crystal & case & method & remark & average bond length in cation layer 7 from the surface with the higher vacuum level [Å] & average bond length in cation layer 8 from the surface with the higher vacuum level [Å] \\
\hline
freestanding (112)-oriented tetragonal Hf$_{0.5}$Zr$_{0.5}$O$_2$ (P42/nmc) thin film with a thickness of 8 cation layers & orientation given in the axes of a 3.6 × 3.6 × 5.2 Å cell, Hf planes alternating with Zr planes, 2 H$_2$O per surface, in-plane cell area 37 Å² & r2SCAN+rVV10 & not checked against measurements; it may have no barrier to the lower form; sensitive to the arrangement of H; only metastable & 2.114 & 2.147 \\